[LAK on r2SCAN geometries] 4H-SiC (P63mc) with a substitutional Mn concentration of 1.3×10²¹/cm³ (2.78% of Si lattice sites), ordered neutral k-site dopants, 4 C neighbors, undoped-host lattice (r2SCAN), site sym. 3m, w/o SOC (remark: not checked against measurements; another form is close in energy, and other methods may prefer it): calculated mean E − E_VBM of the second-lowest majority-spin Mn d level in the gap = 1.72 eV, calculated bottom of the second-lowest majority-spin Mn d level in the gap (above the valence band edge) = 1.65 eV, calculated top of the second-lowest majority-spin Mn d level in the gap (above the valence band edge) = 1.80 eV, occupation of the second-lowest majority-spin Mn d level in the band gap = 0.0 %, share on Mn of the second-lowest majority-spin Mn d level in the gap = 52 %